Simulation summary

Calculations on MgZn$_{3}$S$_{2}$Se$_{2}$ (R3m) (-0.5% uniaxial strain along [0001]) with PBEsol yield a volume per atom of 21.5 Å³/atom.

Calculations on Zn$_{2}$Cd$_{3}$SSe$_{4}$ (Imm2) (-0.75% biaxial strain in the (001) plane) with HSE06 yield a calculated band-gap energy of 1.83 eV.

Calculations on Mo2RhAl (P4/mmm) with r2SCAN yield a DOS near E$_{F}$ (about ±0.2 eV) of 0.575 states/eV per atom and a Fermi-surface average of v$_{F}$ of 3.682 10⁵ m/s.

Calculations on TiGeN$_{2}$O (Cc) with AM05 yield a directional harmonic mean hole mass ⟨1/m$_{h}$*⟩⁻¹ of 1.859 m0.

With HSE06, we obtain for TaAlSn (Imma) a bulk modulus of 101 GPa.

Calculations on AsP (P-3m1) (at 4 GPa) with LDA (VWN) yield a DOS near E$_{F}$ (about ±0.2 eV) of 0.176 states/eV per atom and a Fermi-surface average of v$_{F}$ of 8.485 10⁵ m/s.

With r2SCAN-L, we obtain for Al3In3P4As2 (P3m1) a directional harmonic mean hole mass ⟨1/m$_{h}$*⟩⁻¹ of 0.287 m0.

Calculations on CdCN$_{2}$ (R$\bar{3}$m) (+0.5% biaxial strain in the (0001) plane) with r2SCAN+D3(BJ)-ATM yield a static k value of 10.9.